Simulation summary

[PET-OMAD-S (machine-learned potential)] ordered WGe0.5Si1.5 (P2_1/m), (001) facet, 7.9 Å slab: surface formation energy = 2.51 J/m²
[SevenNet-l3i5 (machine-learned potential)] AuSnBi (F-43m), neutral Bi-on-Sn antisite, 24-atom cell, from the pure elements: E_form = 0.12 eV
[EAM (force field)] TiNi5 (F-43m): mean atomic volume = 12.2 Å³/atom
[r²SCAN+rVV10] Ni2CuIn (I-4m2), V_{In}^×, periodic cell with 32 atoms (remark: doubtful: the average over energy may be far from the value at the Fermi level itself, and can even change the other way): D(E) averaged from about 0.4 eV below to about 0.4 eV above EF = 0.885 states/eV per atom
[hybrid DFT (HSE06)] As2Se5 (Fdd2): calculated largest gap near EF = 2.746 eV, calculated energy gap between occupied and unoccupied states = 2.746 eV
[PET-OMat-S (machine-learned potential)] Hf4Ni7PdSn4 (P-43m): E_form = -0.51 eV/atom
[DFT (r2SCAN)] zircon (ZrSiO4), Ag_{Si}, 1 out of 6: net spin magnetic moment per cell = 1 μ_B, largest atomic spin magnetic moment = 0.311 μ_B
[HSE06+D3(BJ)] Sb2S3 (P2_1/m), two-dimensional (2D) nanosheet, 2-layer slab: electron affinity χ = 3.85 eV
[DFT-PBEsol] CuFeCoGe2 (P2/c), Ni_{Cu}, 1 out of 6: substitution energy = -0.39 eV
[r²SCAN+rVV10] HgInCl (I4/mmm), Zn_{Hg}, 10% Zn doping (remark: doubtful: the k-mesh, or the interpolation on it, may be too coarse): D(E) averaged from about 0.4 eV below to about 0.4 eV above EF = 0.096 states/eV per atom
[DFT (r2SCAN)] Co3Pt2Ni3 (P-4m2): unit cell dimension a = 3.685 angstrom, c = 7.095 angstrom
[HSE12] TaNb2Si2 (P4/mbm), (100) facet, 13.4 Å slab: calculated bandgap = 0.00 eV
[DFT-PBEsol] Y2RuIr3Si4 (P-4m2), Sn_{Si} (site 2 of 3), 1 out of 16: substitution energy = 1.64 eV
[hybrid DFT (HSE06)] Ti2Ru4PtAl3 (R3m), V_{Ru}^× (site 2 of 4), 30-atom supercell, referenced to the pure elements (remark: doubtful: it includes the strain energy of another functional's geometry): E_form = 3.31 eV
[vdW-DF2] Ba2SbTe5 (I4mm): D(E) averaged from about 0.4 eV below to about 0.4 eV above EF = 0.313 states/eV per atom
[DFT (LDA)] ZnO2 (Fm-3m): D(E) averaged from about 0.4 eV below to about 0.4 eV above EF = 1.087 states/eV per atom
[OFR2] CdZr3 (Fmmm): mean atomic volume = 21.6 Å³/atom
[hybrid DFT (HSE06)] Sr3ZnTaNbO9 (P3m1): mean atomic volume = 13.0 Å³/atom
[DFT (r2SCAN)] NaLuSe2 (R-3m), (11-20) facet, 8.0 Å slab: surface formation energy = 0.77 J/m²
[DFT (r2SCAN)] ordered Mg0.25Cd0.75B2 (P6/mmm): mean atomic volume = 10.7 Å³/atom
[DFT-PBEsol] AgC2N3 (Pnma), As substituting for C (site 2 of 2), 1 in 16: calculated largest gap near EF = 1.512 eV, calculated energy gap between occupied and unoccupied states = 0.000 eV
[DFT (r2SCAN)] Ba2AuO2F (R-3m): G_VRH = 11.41 GPa, aggregate Young's modulus Y (VRH) = 31.64 GPa, elastic stiffness constant C11 = 83.36 GPa, elastic stiffness constant C12 = 56.94 GPa, elastic stiffness constant C13 = 40.98 GPa, elastic stiffness constant C33 = 39.02 GPa
[HISS] ordered AlAs0.4Sb0.6 (R3m), (11-20) facet, 6.3 Å slab: calculated smallest valence-to-conduction band gap at the same k-point = 0.845 eV
[SCAN+rVV10] rock-salt LuS: D(E) averaged from about 0.4 eV below to about 0.4 eV above EF = 0.373 states/eV per atom